Computed values

Crystal; Space group; System; Theory; Result
trigonal MgSnCoF₆; P312, trigonal; (112̄0) facet, d_slab = 10.6 Å; hybrid DFT (HSE06); ionization energy 7.07 eV
cubic MgZrCo₂; Fm3̄m, cubic; -; hybrid DFT (HSE06); computed band gap 0.00 eV
2H-BaNiO₃; P6₃/mmc, hexagonal; Si_Ni, 1 out of 6; DFT (r2SCAN); substitution energy E_sub -5.61 eV
rhombohedral Ti₃AlC; R3̄m, rhombohedral; -; PBEsol+DMFT; "largest persistent d-electron local moment in the paramagnet 0.125 μB; largest instantaneous d-shell magnetic moment 1.609 μB; quasiparticle mass renormalization 1.230"